First-principles data

[r2SCAN] NiSi [Pnma], pair of nitrogen atoms substituting for nickel in off-center positions, MnP structure type, 96-site cell, pair separation 5.44 Å (site separation 4.08 Å), no common host neighbour, each N with 3 Si and 1 Ni neighbours (remark: not checked against measurements; may include binding to the vacancy beside N; the interaction reaches far, so further shells and periodic images may matter): pair binding energy (positive when binding is favorable) = 0.099 eV
[PBEsol] amorphous SiO2 with 4.1 OH per nm², band of the O-H stretch of hydrogen-bonded OH bonded to Ru and Si (one mode per cell) at the reacting site before the step O-H* + O-Ru(C5H5)* → (O)2Ru* + CpH (earlier: RuCp2 binds at O-H and loses Cp as CpH), 1.5 nm² cell (remark: not checked against measurements; one small patch, and a learned potential made the glass; rough, from few k-points): IR intensity per cell summed over both in-plane directions = 1100 km/mol
[HSE06 on r2SCAN geometries] non-crystalline Ga-Zn oxide of metal composition Ga:Zn = 1:2, O atom (bonded to 2 Ga and 1 Zn; 3.28 Å from the defect) at interstitial H (charge -1; as a hydroxyl; nearest metals Ga at 2.3 Å, Zn at 2.4 Å, Zn at 2.6 Å, Zn at 2.7 Å and Zn at 3.0 Å) (remark: such values missed their lab check; a learned potential made the glass; metals trap two of the electrons, and in HSE06 such forms are almost never as stable as charge +1; includes a lasting rearrangement of the glass): ¹⁷O quadrupolar coupling constant C_Q = 4.82 MHz
[r2SCAN+rVV10 on r2SCAN geometries] an extra Zn atom in amorphous Na2Si2O5, mean over cells' lowest sites (remark: not checked against measurements; a learned potential made the glass): trap level E_t − E_v (0/2+) = 2.74 eV
[HSE06 on r2SCAN geometries] InAlP2 (P-4m2) with Cd on 6.25% of the Al sites (6.8×10²⁰ cm⁻³), ordered alloy, periodic array of neutral dopants, at the undoped r2SCAN lattice, no spin-orbit coupling (remark: not checked against measurements): dopant-induced VB edge shift (host-core reference) = 0.106 eV, remaining spectral weight at the top of the valence band = 94 %, atom-projected weight of Cd at the valence band edge E_V = 1.8 %, energy shift of the bottom of the conduction band on doping, with the cores of the host atoms lined up = 0.065 eV, CBM spectral weight = 97 %, Cd contribution to the conduction band minimum = 1.0 %
[r2SCAN-D4/SMD//B3LYP-D4] H3PO4-mediated hydrolytic Ge–Ge scission of GeH(GeH3)2-GeH3, a cluster model for germanium, in water, 3 additional explicit waters, 1 M etchant, alternative (not the lowest) path, dissociative mechanism (remark: this method missed its lab check; rough, as a constrained structure stands in for a saddle; ωB97M-V's barriers for Ge and SiGe are far above those from measured etch rates): Gibbs energy of activation at 25 °C taken as the largest increase from the reactants or any preceding minimum = 174.2 kJ mol⁻¹
[TASK on r2SCAN geometries] GaAlAs2 (P-4m2) with C on 3.12% of the Ga sites (3.4×10²⁰ cm⁻³), ordered alloy, periodic array of neutral dopants, at the undoped r2SCAN lattice, no spin-orbit coupling (remark: not checked against measurements): computed average energy above E_v of the dopant-induced gap band in the majority-spin channel = 1.28 eV, computed lower edge of the majority-spin in-gap impurity band relative to the VBM = 0.90 eV, computed E_top − E_VBM of the majority-spin in-gap impurity band = 1.39 eV, electron filling of the in-gap majority-spin dopant band = 74 %, in-gap IB weight on C (majority spin, ↑) = 22 %, weight of the majority-spin in-gap impurity band on the neighbors of C = 38 %
[r2SCAN] non-crystalline In-Zn oxide of metal composition In:Zn = 2:1, In atom (bonded to 5 O at 2.05 to 2.34 Å), pristine structure from quench run 8 (remark: such values missed their lab check, which had only other elements; a learned potential made the glass): ¹¹⁵In C_Q = -247 MHz, quadrupole asymmetry parameter η = 0.67
[RPBE] single Pd adatom at an A step (with a square microfacet) of Ag(111) (remark: the same calculation in r2SCAN+rVV10 missed its lab check on barriers): hopping activation energy on the upper side of the step, on the terrace = 0.052 eV, diffusion barrier for hopping along the lower step edge = 0.385 eV, E_hop for descent over the step (from the upper edge) = 0.597 eV, E_ES (hopping), descent saddle relative to terrace saddle = 0.505 eV, downhill exchange barrier at the step, from the upper edge = 0.172 eV, step-edge (Ehrlich–Schwoebel) barrier for interlayer exchange, descent saddle minus terrace saddle = 0.080 eV
[G0W0@ωB97X-D3(BJ)//ωB97X-D3(BJ)] gaseous Ti(NMe2)2(OH), name: bis(dimethylamido)(hydroxo)titanium (remark: not checked against measurements): ionization energy of occupied level 1, counted from the highest, degenerate levels grouped = 6.6 eV, ionization energy of occupied level 2, counted from the highest, degenerate levels grouped = 8.2 eV, ionization energy of occupied level 3, counted from the highest, degenerate levels grouped = 8.4 eV, ionization energy of occupied level 4, counted from the highest, degenerate levels grouped = 10.7 eV, ionization energy of occupied level 5, counted from the highest, degenerate levels grouped = 10.7 eV, ionization energy of occupied level 6, counted from the highest, degenerate levels grouped = 11.2 eV
[HSE06 ΔSCF on r2SCAN+rVV10 geometries] bare, unpassivated (100) MgO, C atom (bonded to 3 H and C; one of 4 alike) of intact adsorbed Si(OEt)4, adsorbate coverage of 0.71 per nm² (remark: its lab check passed, but had no case like this): E_B(C 1s) (adsorbate-free surface E_vac = 0, calibrated to one experimental line) = 289.67 eV
[r2SCAN] H interstitial in 3:1:2 (In:W:Zn) amorphous In-W-Zn oxide, sample #1, 155 atoms (remark: a learned potential made the glass; not checked against measurements): mean relative energy of all O-site configurations vs. the lowest-energy structure found, charge +1 = 0.83 eV, std. dev. of E over all O sites, charge state +1 = 0.46 eV
[r2SCAN] a-In–Ga–Zn–O with cation ratio In:Ga:Zn = 5:1:3, Zn atom (bonded to 4 O; 2.78 Å from the defect) at interstitial H (charge -1; as H on metal; nearest metals In at 1.8 Å, In at 1.9 Å, Zn at 2.8 Å, Ga at 2.9 Å and Zn at 3.2 Å) (remark: not checked against measurements; a learned potential made the glass; usually not the lowest form at this charge; without the cell's charged background, about 0.2 eV higher per unit of positive charge; with the core hole its sign may differ): Zn 1s binding energy shift without final-state effects, relative to the Zn average in the defect-free film = 0.06 eV, defect-induced initial-state shift in the Zn 1s binding energy of the same atom = 0.13 eV
[r2SCAN] RhAl [Pm-3m], Ti solute, rich limits from the elemental reference phases or the onset of spontaneous vacancy formation, neglecting secondary compound phases (remark: this method missed its lab check): activation energy for Al-vacancy-mediated diffusion at equilibrium under Rh-rich conditions, referenced to the most stable site = 2.75 eV, equilibrium E_a for Al-vacancy-assisted diffusion from the ground-state site, Al-rich = 4.53 eV
[r2SCAN] a-In–Ga–Zn–O with cation ratio In:Ga:Zn = 2:1:2, O atom (bonded to 3 In and 1 Zn; 2.87 Å from the defect) at an O vacancy (charge 0; the missing O was bonded to 2 Ga and 1 Zn; nearest metals Ga at 1.3 Å, Zn at 1.9 Å, Ga at 2.7 Å, Zn at 2.8 Å and In at 3.4 Å) (remark: such values missed their lab check; a learned potential made the glass; includes a lasting rearrangement of the glass; the sign means little, as η is near 1): ¹⁷O quadrupolar coupling constant C_Q = 1.97 MHz, quadrupole asymmetry parameter η = 0.92
[r2SCAN+rVV10] clean InP(110), reaction Zn(C2H5)2(g) → ZnC2H5* + C2H5* (dissociative adsorption; ZnC2H5 goes to the P atom and C2H5 to the In atom) at two top atoms that face each other across a trough (bare In and bare P), 1.47 nm² cell: post-reaction bond distance R(Zn-P) of the newly formed bond = 2.27 angstrom, post-reaction bond distance R(C-In) of the newly formed bond = 2.22 angstrom
[HSE06 band edges on the r2SCAN+rVV10 line-up] Rh(111)/Pca2_1-Hf0.5Zr0.5O2(111)/Rh(111) junction in short circuit, 6 cation planes thick, ordered alloy, fcc Rh strained to fit the film, abrupt single-domain model, polarization counted from cubic fluorite, with 1/2 F added for each outermost cation at its top interface, polarized toward the top interface (remark: this method missed its lab check; rough, as the potential in the film isn't linear; the film became distorted at an interface): n-type Schottky barrier with polarisation pointing away from the interface = 2.67 eV, electron SBH at the interface on the head side of the polarization vector = 2.93 eV, hole SBH at the interface on the tail side of the polarization vector = 3.16 eV, hole SBH at the interface on the head side of the polarization vector = 2.90 eV
[TASK] N on O's site with added H near the interface of amorphous Al2O3 on amorphous InGaZnO4, 0.6 Å into the amorphous InGaZnO4 from interface 2 (remark: one site in one model; shallow levels aren't counted; the passivant doesn't stay bonded at the defect; includes a wider rearrangement of the stack; a more oxidized form may be more stable): q(E_F = E_VBM), a-InGaZnO4 = 6 e, stable charge q with the Fermi energy at the amorphous InGaZnO4 conduction-band edge = 0.00 e
[ωB97M-V//ωB97X-D3(BJ)] gaseous Co(PF3)4: 2S+1 (ground state) = 2
[r2SCAN+rVV10] ferroelectric Pca2_1 Hf0.5Zr0.5O2(001) film sandwiched between W(110) electrodes under short-circuit conditions, 8 cation planes thick, ordered alloy, bcc W strained to fit the film, abrupt single-domain model, polarization counted from cubic fluorite, polarized from bottom to top, with one added O atom in the top electrode, one per 79 Å², neutral cell, planes counted from the interface that the polarization points away from (remark: not checked against measurements): local density of states at the Fermi energy in cation plane 1 = 0.10 per eV per cation, local density of states at the Fermi energy in cation plane 2 = 0.0054 per eV per cation, local density of states at the Fermi energy in cation plane 3 = 0.00028 per eV per cation, local density of states at the Fermi energy in cation plane 4 = 2e-05 per eV per cation, local density of states at the Fermi energy in cation plane 5 = 3.8e-05 per eV per cation, local density of states at the Fermi energy in cation plane 6 = 0.00047 per eV per cation
[LDA on r2SCAN+rVV10 geometries] polar o-phase (Pca21) ZrO2 (101) film with 8 layers of metal ions and vacuum on both sides, polar axis along c, 3 O per surface replaced by 2 F each, per 37 Å² cell (remark: not checked against measurements; it may have no barrier to the lower form; only metastable): vacuum level offset ΔE_vac (positive polar face minus negative polar face) = -1.18 eV
[TASK on r2SCAN geometries] cubic In2O3 (space group Ia-3) in which F replaces 1.04% of the O atoms (4.8×10²⁰ cm⁻³), neutral dopants in a periodic supercell, undoped r2SCAN lattice parameters, without SOC (remark: not checked against measurements): number of conduction electrons per impurity atom = 1
[ωB97M-V//r2SCAN+rVV10] bulk GaF3 crystal [R-3c], etch reaction GaF3(s) + 2 H2O(g) → GaF(OH)2(g) + 2 HF(g) (remark: only r2SCAN+rVV10 has a lab check's verdict): overall reaction energy per removed atom = 3.12 eV
[r2SCAN] amorphous Ga-Zn oxide (Ga:Zn = 2:1), O atom (bonded to 1 Ga and 2 Zn; 3.78 Å from the defect) at interstitial H (charge +1; as a hydroxyl; nearest metals Zn at 2.4 Å, Ga at 2.5 Å, Ga at 2.8 Å, Ga at 2.8 Å and Ga at 2.9 Å) (remark: not checked against measurements; a learned potential made the glass; includes a lasting rearrangement of the glass; without the cell's charged background, about 0.2 eV higher per unit of positive charge; with the core hole its sign may differ): O 1s binding energy shift without final-state effects, relative to the O average in the defect-free film = -0.82 eV, defect-induced initial-state shift in the O 1s binding energy of the same atom = 0.06 eV
[HSE06-D3(BJ)//r2SCAN+rVV10 with a CCSD(T) cluster correction] Si0.5Ge0.5(100) with OH on the Si end and H on the Ge end of every dimer, alternating sides along the dimer row, reaction O-H* + TiCl4 → O-TiCl3* + HCl (first ligand exchange), surface cell area 1.22 nm² (remark: r2SCAN+rVV10 missed its lab check on barriers; one random arrangement of the alloy): E_a from the adsorbed state = 0.69 eV, relative energy of the transition state (zero = separated reactants) = -0.32 eV, E_b,rev referenced to the adsorbed products = 0.56 eV, overall reaction barrier, maximum energy rise from any state to a subsequent state, including product desorption = 0.69 eV
[r2SCAN+rVV10] pristine rutile TiO2(110) after adsorption of 7.8 HBr/nm², surface unit cell of 1.15 nm² (remark: a rebuilt layer, which a real surface needn't reach; sensitive to the slab's thickness): ⟨q_Bader⟩ after modification, surface Ti coordinated by 1 added Br = 2.30 e
[PBE0-D3(BJ)//ωB97X-D3(BJ)] the gas-phase dissociative ionization e⁻ + ScCl3(thf) → ScCl3 + THF⁺ + 2 e⁻, thf: tetrahydrofuran (remark: not checked against measurements): thermochemical threshold at 0 K = 10.67 eV
[r2SCAN] zinc-blende GaAs [F-43m], sulfur–vacancy complex (S_As–V_As), spin magnetic moments of 0 and 1 μB in charge states +2 and +1, respectively (remark: one charge is never the lowest (negative U); the pair isn't bound at some charges; the carrier changes its orbital on the way; one vibration describes it poorly; such barriers missed their lab check, and real ones can be far lower): electron capture barrier from Marcus theory (initial charge state +2) = 0.01 eV, hole capture barrier E_b (classical, CCD, initial charge state q = +1) = 0.07 eV, Marcus barrier height for hole trapping at the defect with charge +1 = 0.02 eV
[r2SCAN] amorphous InGaZnO4 with a low mass density of 5.53 g cm⁻³, O atom (bonded to 2 In, 1 Ga and 1 Zn; 3.30 Å from the defect) at interstitial H (charge +1; as a hydroxyl; nearest metals In at 2.7 Å, In at 2.8 Å, In at 3.0 Å, Ga at 3.2 Å and Ga at 3.3 Å) (remark: such values missed their lab check; a learned potential made the glass; includes a lasting rearrangement of the glass; the sign means little, as η is near 1): ¹⁷O quadrupolar coupling constant C_Q = -3.31 MHz, quadrupole asymmetry parameter η = 0.98
[r2SCAN+rVV10] a 2-atom Al cluster on monolayer 1T-SnS2, lowest form found, unreacted with the surface (remark: this method missed its lab check; the intact adatom is only metastable; rests on an intact structure that is metastable against reacting with the surface): E_b/n relative to isolated adatoms (positive = attractive) = 0.07 eV, detachment energy of one atom to an isolated adatom = 0.15 eV
[RPBE] P diffusion in the Σ9 symmetric tilt grain boundary of fcc Rh with (221) boundary plane and [1-10] tilt axis (remark: the same calculation in r2SCAN missed its lab check): energy of P in the substitutional position above its ground-state configuration there = 0.54 eV, energy of the P–vacancy complex on Rh sites above the most stable P configuration there = 1.45 eV, energy of interstitial or interstitialcy P above the most favourable P configuration there = 0.00 eV
[ωB97X-D3(BJ)] gas-phase protolysis NiCp2 + CH3SH → Ni(CH3S)Cp + CpH: Ni-S distance (new bond, first product) = 2.13 angstrom, Mayer bond order between the newly bonded Ni and S atoms in the first product = 1.15, Hirshfeld atomic charge of nickel in product 1 = 0.22 e, distance between the newly bonded H and C atoms in the second product = 1.11 angstrom, Mayer's bond order for the new hydrogen-carbon bond in the second-listed product = 0.92